Interstitial carbon paired with off-centre substitutional chlorine on the ruthenium site in Ru [P63/mmc, hexagonal] (96-site supercell, 3.51 Å apart, sharing no host neighbours, C beside 6 Ru, Cl beside 3 Ru) was studied in r²SCAN (remark: not checked against measurements; may include binding to the vacancy beside Cl; the interaction reaches far, so further shells and periodic images may matter), where its binding energy E_b (positive values indicate an attractive interaction) equals 0.258 eV.